DFT results

Compound; Symmetry; Case; Method; Remark; Result
TmCu4Ag; F-43m; -; r²SCAN; -; volume per atom 14 Å^3/atom
Hg2CdTe2Se; P3m1; -; HSE06; -; calculated band-gap energy 0.2 eV
Mg3CdTe4; P-43m; neutral Cd vacancy; r2SCAN+rVV10; -; change in net magnetic moment per vacancy 2 μB
TiW₁₅Rh₄₈; Fmm2, no. 42; -; r²SCAN; -; volume per atom 14 Å^3/atom
K₂GeSe₃; P1̄, no. 2; -; r2SCAN+rVV10; -; calculated minimum direct band gap 2.13 eV
Li2MgIn; Fm-3m; -; r²SCAN; -; volume per atom 19 Å^3/atom
Ca₅Ga₆O₁₄; Cmc2₁, no. 36; Hᵢ defect; the study of a defect (r2SCAN, against HSE06's band edges); -; defect formation energy for a midgap Fermi level, minimized over the allowed atomic chemical potentials -0.05 eV
MgTi; Cmme, no. 67; -; GGA-PBEsol; -; "⟨γ⟩_Wulff 1.33 J/m^2; Wulff area fraction of the main facet family 26 %; degree of flatness of the equilibrium particle shape 1.229; elongation of the equilibrium crystal shape 1.04; degree of sphericity of the equilibrium crystal habit 0.93; formation energy of a 5 nm nanoparticle 0.241 eV atom⁻¹"
V₁₂Al₃C₈; P6₃/mcm, no. 193; -; GGA-PBEsol; -; enthalpy of formation -0.6 eV atom⁻¹
Y₅Mo₂O₁₂; C2, no. 5; -; r2SCAN+U; -; enthalpy of formation -3.4 eV atom⁻¹
NdZr15O32; P1; -; PBE0; 4f levels left out; calculated band-gap energy 2.5 eV
Ca₂Ir₂O₇; Fd3̄m, no. 227; -; r2SCAN+rVV10; -; "rigidity modulus 89 GPa; elastic modulus 229 GPa"
Sc₃Zn; Pm3̄m, no. 221; -; r²SCAN; -; "density 3.92 g/cm³; decomposition energy (negative if stable) 123 meV atom⁻¹; energy of cohesion 3.49 eV atom⁻¹; density of states at the Fermi energy 1.31 per eV per atom"
Ca₂Cu₃; Cmcm, no. 63; -; r²SCAN; -; volume per atom 21 Å^3/atom
Sc₅TaN₆; C2/m, no. 12; Feᵢ defect; r²SCAN; with the framework broken; binding energy of a single interstitial Fe atom -6.87 eV
α-Se₄N₄; -; -; r2SCAN+rVV10; -; volume per atom 18 Å^3/atom
(112̄0)-oriented HgGa₄As₄S surface; R3m, no. 160; -; r²SCAN; -; ionization potential 5.4 eV
Rh₃PtH; Pm3̄m, no. 221; -; r²SCAN; -; volume per atom 12 Å^3/atom
TaWRe₂; Fm3̄m, no. 225; -; r²SCAN; -; "rigidity modulus 161 GPa; elastic modulus 415 GPa"
(101)-oriented CaBe2Ge2-type SrPd₂Sb₂ surface; -; -; r2SCAN+rVV10; -; specific surface energy 0.9 J/m^2
(100)-oriented ZrNi₄Sn surface; F4̄3m, no. 216; NM calculation; GGA-PBEsol; -; vacuum work function 3.9 eV
(010)-oriented CdV₂O₆ surface; Pbcn, no. 60; -; r2SCAN+rVV10; -; ionization potential 8.1 eV
PbAc2I2; P-3m1; -; HSE06; -; calculated minimum direct band gap 0.82 eV
Sr₇Bi₁₆TiO₄₈; C2/m, no. 12; -; HSE06; -; volume per atom 15 Å^3/atom